First-principles data

| compound | space group | method | energy of formation [eV/atom] |
|---|---|---|---|
| MnZnF4 | C2/c, no. 15 | HSE06 hybrid DFT | -2.64 |
| Fe6Pt5Ni | Immm, no. 71 | SevenNet-0 (machine-learned potential) | -0.17 |